Calculated properties

We ran r2SCAN + a Boltzmann size-effect model on YCoSi2 (#63) ((101)-oriented single crystal, current in the (101) plane at 90° to [10-1], completely diffuse boundary scattering at the surfaces) (remark: not checked against measurements; its bulk resistivity comes from a calculation that missed its lab check) and found that its square-wire resistivity at 295 K (5 nm wide) is 162 μΩ cm, its square-wire resistivity at 295 K (10 nm wide) is 116 μΩ cm and its square-wire resistivity at 295 K (20 nm wide) is 94.0 μΩ cm.
When the reaction O-H* + MoF6 → O-MoF5* + HF (first ligand exchange) on (0001)-oriented α-Al2O3 with a hydroxylated surface, 15.3 bridge-bonded OH per nm² (surface cell area 1.37 nm²) is calculated with RPBE//r2SCAN+rVV10 (remark: r2SCAN+rVV10 missed its lab check on barriers), the activation barrier (largest rise from a minimum to a saddle) is 0.18 eV and the reverse barrier (largest rise from a minimum to a saddle) is 1.24 eV.
We ran LAK on r2SCAN geometries on a Zn atom (with a share of the trapped electrons; neighbours O at 1.93, 2.04 and 2.05 Å; nearest metal Zn at 2.48 Å; 4.13 Å from the defect) at interstitial H (charge -1; as a hydroxyl; nearest metals Zn at 2.3 Å, Zn at 2.4 Å, Zn at 2.6 Å, Zn at 2.7 Å and Ga at 3.0 Å) in non-crystalline Ga-Zn oxide of metal composition Ga:Zn = 1:2 (remark: such values missed their lab check; a learned potential made the glass; metals trap two of the electrons, and in HSE06 such forms are almost never as stable as charge +1; includes a lasting rearrangement of the glass) and found that its quadrupole coupling C_Q of ⁶⁷Zn is -17.0 MHz and its field-gradient asymmetry η is 0.49.
We ran r2SCAN with semicore states on an O atom (bonded to 1 In and 3 Zn at 2.01 to 2.21 Å) in amorphous In-Zn oxide (In:Zn = 1:2) (defect-free, quenched sample 4) (remark: such values missed their lab check; a learned potential made the glass; the sign means little, as η is near 1) and found that its quadrupole coupling C_Q of ¹⁷O is -2.79 MHz.
We ran r2SCAN+rVV10 on a surface Ir atom (bonded to 9 Ir, and to C of the adsorbate; 0.1 Å above the adsorbate-free surface's top heavy atom; one of 2 alike) beside intact adsorbed CoCp2 on bare Ir(111) (coverage 0.98 per nm²) (remark: partly dissociated, with a bond stretched by over 18%; may be in another magnetic state) and found that its shortest bond length Ir-Ir is 2.70 Å, its longest bond length Ir-Ir is 2.79 Å and its bond length Ir-C (to the adsorbate) is 2.14 Å.
We ran HSE06-D3(BJ)//r2SCAN+rVV10 on the etch step (*O)3Si(OCH3) + HF(g) + HF(g) → (*O)3SiF + CH3OH(g) + HF(g) (HF replacing OCH3, with a second HF as the proton's relay) on α-SiO2 (cristobalite) (101) functionalized with 4.9 OCH3 groups per nm² (1.63 nm² supercell) (remark: r2SCAN+rVV10 missed its lab check on barriers) and found that its activation barrier (from the adsorbed state) is 1.04 eV, its transition-state energy (relative to the separated reactants) is 0.11 eV, its reverse barrier (from the adsorbed products) is 1.42 eV and its overall barrier (largest rise from any state to a later one, desorption included) is 1.06 eV.
We ran r2SCAN ΔSCF on r2SCAN+rVV10 geometries on a surface N atom (bonded to H and 2 Si; 0.3 Å below the adsorbate-free surface's top heavy atom) beside reacted AsH3 (split into AsH (on N and Si), H (on Si) and H (on N)) on bare β-Si3N4(0001) (coverage 0.67 per nm²) (remark: its lab check passed, but had no case like this; the surface is metastable, as it has a lower form; other products may be lower) and found that its core-level N 1s binding energy (from the vacuum level of the adsorbate-free surface, calibrated to one measured line) is 403.59 eV, its core-level N 1s binding-energy shift (relative to the substrate's own line) is 0.96 eV, its initial-state part of the N 1s shift (relative to the substrate's own line) is 0.45 eV and its final-state (screening) part of the N 1s shift (relative to the substrate's own line) is 0.51 eV.
When the surface reaction CO(ads) → C(ads) + O(ads) on Ni/Si-terminated NiSi(111) with 8.6 CO per nm² coadsorbed (1.16 nm² surface supercell) is calculated with optB88-vdW//rev-vdW-DF2 (remark: the same calculation in rev-vdW-DF2 missed its lab check on clean surfaces' barriers; the surface itself rearranges; the layer rearranges into a higher form than its reference, and a lower one may exist; the barrier may be far too high, as the path may not begin at the reactant's lowest pose), the reverse activation barrier from the separately adsorbed products is 2.67 eV.
We ran ωB97M-V/SMD//B3LYP-D4 with 12 explicit outer waters on the aqueous equilibrium [Hg(C2H3O2)(H2O)3]⁺ ⇌ [Hg(C2H3O2)(OH)(H2O)2] + H⁺ (ligand, in any protonation state: acetate) (remark: this method missed its lab check; the method's mean absolute error on like measurements is 1.6 log units; a structure keeps a stray imaginary mode) and found that its pKa at 25 °C is 3.4 and its standard Gibbs energy of reaction at 25 °C is 19.6 kJ/mol.
We ran r2SCAN molecular dynamics on one impact of a neutral 25 eV Ar atom on bare MgO(100) slab (incident along the normal, aimed at a point 0.1 Å from the middle of the widest gap between the top atoms, on a line that passes 1.40 Å from O at the top and 1.45 Å from Mg at the top, slab at 0 K, depths below the host's highest atom, negative above it) (remark: one trajectory, not a mean) and found that its distance from the projectile to its nearest atom (at 1.2 fs) is 4.02 Å, its distance from the projectile to its nearest atom (at 7.1 fs) is 3.42 Å, its distance from the projectile to its nearest atom (at 13 fs) is 2.84 Å, its distance from the projectile to its nearest atom (at 19 fs) is 2.32 Å, its distance from the projectile to its nearest atom (at 25.5 fs) is 1.92 Å and its distance from the projectile to its nearest atom (at 28.6 fs) is 1.82 Å.
We ran DFT (r2SCAN) on an In atom (bonded to 5 O; 3.28 Å from the defect) at two interstitial H from a split H2 (charge 0; as one H on metal and a hydroxyl; the metals nearest to either H are In at 1.7 Å, In at 2.7 Å, In at 2.8 Å, In at 2.9 Å and In at 3.2 Å) in amorphous In2O3 (remark: such values missed their lab check, which had only other elements; a learned potential made the glass; includes a lasting rearrangement of the glass) and found that its quadrupole coupling C_Q of ¹¹⁵In is 145 MHz and its field-gradient asymmetry η is 0.17.
We ran G0W0@ωB97X-D3(BJ)//ωB97X-D3(BJ) on gaseous IrCp(CO)(NCMe) (name: (acetonitrile)(carbonyl)(cyclopentadienyl)iridium) (remark: not checked against measurements) and found that its binding energy of occupied level 1 (counted from the highest, with levels of like energy grouped) is 7.4 eV, its binding energy of occupied level 2 (counted from the highest, with levels of like energy grouped) is 8.3 eV, its binding energy of occupied level 3 (counted from the highest, with levels of like energy grouped) is 8.6 eV, its binding energy of occupied level 4 (counted from the highest, with levels of like energy grouped) is 9.1 eV, its binding energy of occupied level 5 (counted from the highest, with levels of like energy grouped) is 10.1 eV and its binding energy of occupied level 6 (counted from the highest, with levels of like energy grouped) is 10.7 eV.